Simulation summary

Formula  Space group  Case  Theory  Result  experiment
Mn2ScO6  P42/mnm  -  r²SCAN  volumetric mass density 4.58 g/cc; energy relative to competing phases 155 meV per atom; cohesive energy 5.33 eV atom⁻¹  -
orthorhombic Li2GeTe3  #36  gap: own, wavelength: 589, thickness: 500  r2SCAN with independent particles and HSEsol's gap, at long wavelengths  zero-frequency IPA refractive index n(0) 2.62; zero-frequency birefringence at the independent-particle level 0.174  -
orthorhombic Ag2HgSiSe3S  #31  (110)-oriented surface  r²SCAN  specific surface energy 0.18 J/m^2  -
cubic Co5Al8  #217  -  r²SCAN  shear modulus 70 GPa; modulus of elasticity 183 GPa  -
monoclinic CuP2  #14  -  r²SCAN  lattice contribution to the thermal conductivity at 300 K, maximized over direction (Boltzmann equation, r2SCAN functional) 3.35 W/mK  -
monoclinic BiTeO4  #9  -  r2SCAN+rVV10  magnetization M 0.00 Bohr magnetons per atom  -
rhombohedral LiMgH3  #161  -  r²SCAN  magnetization M 0.00 Bohr magnetons per atom  -
monoclinic ordered SiTe0.5S0.5  #11  -  r²SCAN  enthalpy of formation 0.19 eV atom⁻¹  -
orthorhombic Ca2Ni7P4  #31  (010)-oriented surface, spin-unpolarized  r²SCAN  work function 3.04 eV  -
Ca3ZnO4  P4/mmm  -  r²SCAN  enthalpy of formation -2.74 eV atom⁻¹  -
orthorhombic CaSi2O5  #55  -  DD-RSH-CAM  theoretical band gap Eg 9.13 eV  -
orthorhombic Ac4As3Se  #65  -  r²SCAN  magnetization M 0.00 Bohr magnetons per atom  -
hexagonal TiMoN2  #194  -  r2SCANh  atomic volume 9.7 Å³/atom  -
cubic MgTi3N4  #221  spin-orbit: if heavy  isotropic Eliashberg theory in r2SCAN  isotropic Migdal–Eliashberg critical temperature 3.0 K  -
triclinic ordered ZrSn0.125Si0.875  #2  -  r2SCAN, at 300 K with vibrations  mean atomic volume at T = 300 K (r²SCAN, lattice vibrations included) 18.50 Å³/atom  -
cubic NbO  #221  -  r²SCAN  rms Fermi velocity 6.18 10⁵ m/s  -
monoclinic La2ZnPtO6  #14  -  r2SCAN+rVV10  enthalpy of formation -2.52 eV atom⁻¹  -
orthorhombic NbMoC  #43  -  r²SCAN  shear modulus 142 GPa; modulus of elasticity 364 GPa  -
ZrTaSi  Pnma  -  r²SCAN  magnetization M 0.00 Bohr magnetons per atom  -
scheelite SrWO4  -  -  Boltzmann equation in the hybrid HSE06  relative coherence contribution to the lattice thermal conductivity at 300 K (HSE06) 9.68 %; lattice thermal conductivity anisotropy ratio κ_max/κ_min at 300 K (BTE, HSE06) 1.03; HSE06 Boltzmann-transport lattice thermal conductivity κl along the poorest-conducting direction at 300 K 2.51 W/mK; mode-averaged phonon linewidth normalized by frequency at 300 K with the HSE06 hybrid functional 2.4 %; mean phonon thermal conductivity at 300 K from Boltzmann transport with the HSE06 hybrid functional 2.57 W/mK  thermal conductivity = 3 W/(m K) (single crystal, 298 K)
cubic ZrTi3N  #221  -  r²SCAN  ratio of the two largest principal plasma energies (smaller/larger) 1; solar absorptance of a flat surface 41 %; luminous transmittance in daylight (10 nm film) 20 %; plasmonic quality factor −ε1/ε2 at 633 nm 0.00; reflectivity R(λ = 633 nm) 54 %; variation of reflectance R with polarisation at 633 nm 0 points  -
tetragonal YPdAu2  #123  -  r²SCAN  volumetric mass density 12.85 g/cc; energy relative to competing phases 131 meV per atom; cohesive energy 4.45 eV atom⁻¹; electronic density of states at the Fermi level N(EF) 0.51 per eV per atom  -
kesterite Cu2ZnSiTe4  -  temperature: 300  r²SCAN  lattice contribution to the thermal conductivity at 300 K, maximized over direction (Boltzmann equation, r2SCAN functional) 7.93 W/mK; r2SCAN-BTE orientationally averaged lattice thermal conductivity at 300 K in the isotopically pure limit 8.07 W/mK; fractional four-phonon contribution to the inverse lifetime of heat-carrying phonons at 300 K from Boltzmann transport theory at the r2SCAN level 13.6 %; thermal-conductivity-weighted median phonon mean free path at 300 K from r2SCAN BTE calculations 130.9 nm; lattice thermal conductivity along the a axis at 300 K from the Boltzmann transport equation with r2SCAN 7.93 W/mK; κph(300 K) parallel to b from the Peierls–Boltzmann equation at the r²SCAN level 7.93 W/mK  -
hexagonal Hf5Ge3  #193  (11-22)-oriented surface  r²SCAN  specific surface energy 1.87 J/m^2  -